Dy2CuGa in P4/mmm, (110)-oriented surface, 4.9 Å thick film
functional: GGA-PBEsol
remark: not the ground state
calculated VBM–CBM gap: 0.0 eV

Ca2NiTe4O10Cl2 in P-1, neutral vacancy on the Cl sublattice, supercell size: 38 atoms
functional: GGA-PBEsol
remark: doubtful
calculated widest band gap in the vicinity of the Fermi level: 0.492 eV

HfTiZr2O2 in Pm
functional: MACE-MPA-0 (machine-learned potential)
bulk elastic modulus: 184 GPa

Ti5MnIr6 in P2/m, (001) surface, 6.6 Å film
functional: MACE-MPA-0 (machine-learned potential)
remark: not the ground state
γ_surf: 2.1 J m⁻²

Ag2Te2S in C2/m
functional: GGA-PBEsol
lowest q = 0 optical phonon frequency ν_opt (minus sign if imaginary): 28.18 cm^-1

Zr2ZnAl in Amm2
functional: HSE12s
mean density of states in a window of roughly ±0.2 eV centred on EF: 0.687 states/eV per atom
mean Fermi speed: 4.439 10⁵ m/s

In4SbSe3 in I4/mmm
functional: MS1
mean density of states in a window of roughly ±0.4 eV centred on EF: 0.326 states/eV per atom

K2CaMgAs2 in P-4m2, Se substituting for As, 1 in 8
functional: PBEsol+D3
calculated widest band gap in the vicinity of the Fermi level: 0.972 eV
calculated HOMO-LUMO gap: 0.000 eV

Nb2WS4Se2, freestanding sheet
functional: r²SCAN
remark: doubtful
vacuum work function: 6.1 eV

RhCo2Pt, (100) thin film, approx. thickness 7 Å, Ni instead of the outermost Co
functional: HSE
magnetic moment: 1.1 μB/atom

Pd8TeS in P-4
functional: rev-vdW-DF2
mean density of states in a window of roughly ±0.4 eV centred on EF: 0.555 states/eV per atom
mixing enthalpy with respect to P-421c Pd4S and P-421c Pd4Te: 2.584 meV atom⁻¹

CoNi2Cu in R-3m
functional: HSE
remark: doubtful: the run may have ended in a false, metastable or unconverged electronic or spin state
mean density of states in a window of roughly ±0.2 eV centred on EF: 0.461 states/eV per atom
near-EF spin polarization: -53.63 %
largest local magnetic moment (spin contribution): 2.152 μB

CuAl3As2Se2 in P-4m2, S substitutional on As, 1 out of 8
functional: GGA-PBEsol
substitution energy: 0.2 eV

tetragonal YOCl in P4/nmm, (100)-oriented surface, 7.7 Å thick film
functional: LDA
E_vac − E_VBM: 6.9 eV

Ca4Y3ScTe8 in R-3m
functional: r²SCAN
cell length a: 8.737 angstrom
lattice parameter c: 21.83 angstrom

BeHgZn2Te4 in I-4, neutral interstitial Li, 32-atom cell, chemical potentials of the pure elements
functional: HSE
remark: doubtful: it includes the strain energy of another functional's geometry
formation energy: 0.5 eV